{"compound": "CoSi₂-contacted silicon with a type-B interface and a doping level of 2×10²⁰/cm³", "method": "PBE", "electron Schottky barrier [eV]": 0.385, "ideal work of adhesion [J/m²]": 2.79, "Fermi-level depth (in the slab's own bands) [eV]": 0.00, "log10 of ρc for the n-type contact [Ω cm²]": -8.75, "log₁₀ ρc,p [Ω cm²]": -8.79}
{"compound": "Ca/GaP(110) interface with an interlayer of 3 atomic layers of ZnS", "method": "PBE", "electron Schottky barrier [eV]": 1.42, "base-10 logarithm of the density of mid-gap states [per eV and cm²]": 12.65, "ideal work of adhesion [J/m²]": 1.03}